First-principles data

Ir8In (I4/mmm)
functional: OFR2
density of states within about 0.2 eV of the Fermi energy: 1.178 states/eV per atom

Ti3RuZn2 (P4/mmm)
functional: HSE06
density of states within about 0.2 eV of the Fermi energy: 0.257 states/eV per atom

Zr3C (R-3m), (11-20) surface, 4.9 Å film
functional: PBEsol
density of states within about 0.2 eV of the Fermi energy: 1.296 states/eV per atom

(001)-oriented MnAlSi surface (P4/nmm), film 5.7 angstroms in thickness
functional: PBEsol
density of states within about 0.2 eV of the Fermi energy: 0.747 states/eV per atom
spin polarization near the Fermi level: -22.56 %
max. atomic spin moment ms: 1.640 μB

(010)-oriented Ca2GaAl2 surface (C2/m), film 6.7 angstroms in thickness
functional: r2SCAN
density of states within about 0.2 eV of the Fermi energy: 0.438 states/eV per atom

CoRh2Te4, (001) film, about 12 Å thick (on the ordered crystal's own axes), with Se for the outermost Te
functional: HSE06
density of states within about 0.2 eV of the Fermi energy: 0.392 states/eV per atom

TiTaSn, slab cut parallel to the (001) plane, thickness ~7 Å, Pb replacing the outermost Sn atoms
functional: optB86b-vdW
density of states within about 0.2 eV of the Fermi energy: 0.728 states/eV per atom

TiVSn2S8 (P2/m), two-dimensional crystal, 1 monolayer
functional: r2SCAN+D3(BJ)
density of states within about 0.2 eV of the Fermi energy: 0.135 states/eV per atom
spin polarization near the Fermi level: 90.40 %
max. atomic spin moment ms: 1.025 μB

TaV2Mn3 (P4/mmm)
functional: PBEsol
density of states within about 0.2 eV of the Fermi energy: 0.378 states/eV per atom
GH: 115.3 GPa
polycrystalline Young's modulus (Hill): 301.2 GPa
elastic stiffness coefficient c11: 501.1 GPa
elastic stiffness coefficient c12: 124.0 GPa
elastic stiffness coefficient c13: 143.8 GPa

MnCo4Pd (P2/m)
functional: PBEsol
density of states within about 0.2 eV of the Fermi energy: 0.898 states/eV per atom
spin polarization near the Fermi level: -41.59 %
GH: 90.74 GPa
polycrystalline Young's modulus (Hill): 235.3 GPa
max. atomic spin moment ms: 2.986 μB
Hill-averaged Poisson ratio: 0.297

Ba5ZnIn2, slab cut parallel to the (010) plane, film thickness ~7 Å, plane indexed on the ordered lattice, Ca replacing the outermost Ba atoms
functional: HSE06
density of states within about 0.2 eV of the Fermi energy: 0.582 states/eV per atom

(100)-oriented CeAgAs2 surface (P4/nmm), film 6.1 angstroms in thickness
functional: optPBE-vdW
density of states within about 0.2 eV of the Fermi energy: 1.373 states/eV per atom
spin polarization near the Fermi level: 55.35 %
max. atomic spin moment ms: 0.689 μB

(311)-oriented L12 Ni3Ge surface (Pm-3m), film 5.3 angstroms in thickness
functional: PBEsol
density of states within about 0.2 eV of the Fermi energy: 1.038 states/eV per atom

Sc4RhPd3 (P4/mmm)
functional: r2SCAN
density of states within about 0.2 eV of the Fermi energy: 0.533 states/eV per atom

(100)-oriented Ta4Ga2N surface (Pbam), film 3.6 angstroms in thickness
functional: HSE06
density of states within about 0.2 eV of the Fermi energy: 0.757 states/eV per atom

(010)-oriented Mg2Ir3Zn3 surface (Amm2), film 17.8 angstroms in thickness
functional: LDA
density of states within about 0.2 eV of the Fermi energy: 0.513 states/eV per atom